[r2SCAN] TiNb5Sn2 in No. 115: cell volume per atom = 18.6 Å^3/atom
[r²SCAN+rVV10] ordered Mg0.5Cd0.5Te in No. 115: magnetization M = 0.00 Bohr magnetons per atom
[r2SCAN] Be16BC7 in No. 123: E_form = -0.24 eV per atom
[r2SCAN] NaCa3Bi2N4 in No. 47: density ρ = 4.29 g/cm^3, energy above the convex hull of competing phases = 124 meV atom⁻¹, cohesive energy = 3.67 eV per atom, DOS(E_F) = 0.31 per eV per atom
[HSE06] Cu2HgTiTe4 in P-42m: theoretical minimum direct energy gap = 1.55 eV
[r²SCAN+rVV10] (100) TiWO4 surface in No. 65: surface formation energy = 1.85 J/m²
[r2SCAN] Ti2Ta8O in No. 12: cell volume per atom = 16.5 Å^3/atom
[r²SCAN+rVV10] Ta4WSb3As in No. 8: density ρ = 12.57 g/cm^3, energy above the convex hull of competing phases = 83 meV atom⁻¹, cohesive energy = 6.13 eV per atom, DOS(E_F) = 0.38 per eV per atom
[HSE06] Be2PdS3 in P-4m2: theoretical minimum direct energy gap = 2.73 eV, density ρ = 3.88 g/cm^3
[PBEsol] AlHf6N4 in No. 166: cell volume per atom = 13.9 Å^3/atom
[PBEsol] Mg2PbAs2 in No. 164, temperature: 300: lattice thermal conductivity along the most conductive direction at 300 K from the Boltzmann transport equation with PBEsol = 1.46 W/m·K, orientation-averaged κ_ph at 300 K with all elements monoisotopic, from PBEsol Boltzmann transport = 1.43 W/m·K, τ_4ph⁻¹/τ_tot⁻¹ of heat-carrying modes (300 K, BTE, PBEsol) = 13.0 %, thermal-conductivity-weighted median phonon mean free path Λ_50 at 300 K (Boltzmann transport, PBEsol) = 36.9 nm, κ_L along a at 300 K (PBEsol, phonon BTE) = 1.46 W/m·K, PBEsol phonon thermal conductivity in the b direction at 300 K from Boltzmann transport theory = 1.46 W/m·K
[r2SCAN] Cu2ZnTiTe4 in P-42m, temperature: 300: r2SCAN-BTE phonon thermal conductivity at 300 K, maximised over all directions = 5.06 W/m·K, Tr(κ_L)/3 of the isotopically pure material at 300 K (BTE, r2SCAN functional) = 5.16 W/m·K, proportion of heat-carrying phonon scattering due to four-phonon interactions in an r2SCAN BTE calculation at 300 K = 11.5 %, κ-weighted median phonon MFP (r2SCAN, BTE, 300 K) = 88.0 nm, κ_ph,a (300 K, r2SCAN BTE) = 5.06 W/m·K, r2SCAN lattice thermal conductivity κ_L in the b direction at 300 K from the phonon Boltzmann equation = 5.06 W/m·K